Calculated properties

At the DD-r²SCAN + one-dimensional multiphonon theory with HSE06 coupling level, a rhodium substitutional on gallium (Rh_Ga) in InGaZnO₄ (IGZO) (space group P2/m) (cation-ordered cell, M = 0 μB at charge +2, M = 1 μB at charge +1) (remark: a lower electronic state was found; from an extrapolated curve; other routes probably dominate; depends on where the coupling is taken; such values missed their lab check badly, and real capture can be far faster) shows a direct multiphonon capture cross-section at 300 K (electron capture at charge +2) of 1.6e-22 cm².

According to RPBE on rescaled rev-vdW-DF2 geometries, boron incorporated at one lattice site of the aluminum plane that terminates the (001) surface of theta-phase CuAl₂ (B moves off-site on relaxation) (remark: the same calculation in rev-vdW-DF2 missed its lab check on pure metals; reference state: run without spin, though it may be magnetic) has a segregation energy (from the like site 4.7 Å deep, negative if this site is favored) of -0.64 eV.

According to r²SCAN+rVV10, a 4-atom Ru cluster on Ru(0001) (lowest flat-lying form) has a shortest Ru-Ru distance within the cluster of 2.51 Å, a shortest distance to a surface Ru atom of 2.47 Å, a net Bader charge on the cluster of -0.09 e, a net Hirshfeld spin moment on the cluster of 1.0 μB and an adhesion energy against the free cluster frozen in this shape (positive if bound) of 13.33 eV.

According to r²SCAN+rVV10, lone lithium adatom on suspended monolayer 1H-WSe₂ with one W vacancy and its entire first Se coordination shell of six atoms also vacant (adsorbed state, 74-atom supercell of the sheet) has a highest filled level relative to the vacuum (on the atom's side) of -5.19 eV and a lowest empty level relative to the vacuum (on the atom's side) of -4.99 eV.